DFT results

Calculations on HfZr<sub>2</sub>TiN<sub>4</sub> (Cmme, no. 67) with PBEsol yield a density of states within about 0.4 eV of the Fermi energy of 0.349 states/eV per atom and a ΔE vs. I4/mmm order of -6.377 meV per atom.
With PBE+D3(BJ), we obtain for Cu<sub>2</sub>Cd<sub>5</sub> (P6<sub>3</sub>/mmc, no. 194) a density of states within about 0.4 eV of the Fermi energy of 0.234 states/eV per atom.
Calculations on W<sub>2</sub>TaN<sub>3</sub> (Immm, no. 71) with PBEsol yield a density of states within about 0.4 eV of the Fermi energy of 0.467 states/eV per atom.
Calculations on CoNi<sub>4</sub>Si<sub>10</sub> (R-3m, no. 166) (-1% axial strain in the [0001] direction) with PBE yield a density of states within about 0.4 eV of the Fermi energy of 0.239 states/eV per atom, an E<sub>strain</sub> of 0.927 meV per atom and a uniaxial tensile stress (negative in compression) of -2.326 GPa.
With LDA, we obtain for Sr<sub>3</sub>CrN<sub>3</sub> (P6<sub>3</sub>/m, no. 176) a density of states within about 0.4 eV of the Fermi energy of 0.302 states/eV per atom.
With r2SCAN, we obtain for Cr3Hf2ZrN6 (Amm2) (+4.5% shear strain between [010] and [100]) a density of states within about 0.4 eV of the Fermi energy of 0.279 states/eV per atom, a near-E<sub>F</sub> spin polarization of 13.53 % and a maximum spin magnetic moment on a single atom of 2.868 μB.
Calculations on Hf<sub>2</sub>Ti<sub>5</sub>N<sub>7</sub> (C2/m, no. 12) (C2/m chemical order, 48% hetero-pairs) with LDA (VWN) yield a density of states within about 0.4 eV of the Fermi energy of 0.424 states/eV per atom.
With LDA, we obtain for Ni<sub>5</sub>CuSe<sub>6</sub> (R-3, no. 148) a density of states within about 0.4 eV of the Fermi energy of 0.633 states/eV per atom.
With PBE, we obtain for VNbC2 (Fd-3m) a density of states within about 0.4 eV of the Fermi energy of 0.470 states/eV per atom and a ΔE vs. R-3m order of 1.181 meV per atom.
With PBEsol, we obtain for PdNi<sub>7</sub>Ge<sub>4</sub>Si<sub>4</sub> (Pm, no. 6) a density of states within about 0.4 eV of the Fermi energy of 0.294 states/eV per atom.
With PBE, we obtain for W4Hf3Si5 (Cm) (-1.5% biaxial strain in the (001) plane) a density of states within about 0.4 eV of the Fermi energy of 0.494 states/eV per atom, an E<sub>strain</sub> of 6.363 meV per atom and an average of the two in-plane principal stresses (tension taken as positive) of -4.150 GPa.
Calculations on silicon (C2/m, no. 12) (under 10 GPa pressure) with PBEsol yield a density of states within about 0.4 eV of the Fermi energy of 0.364 states/eV per atom and an enthalpy with the Pm-3m phase taken as zero of -34.64 meV per atom.